Calculated properties

With r2SCAN, we obtain for S substituting for Si at the Σ5 (310)[001] symmetric tilt grain boundary in fluorite CoSi2 (with 1.12 solute atoms per square nanometre) (remark: not checked against measurements; a lower structure may exist) a segregation energy relative to the equivalent site in bulk CoSi$_2$ (negative if bound), most stable site of -1.34 eV.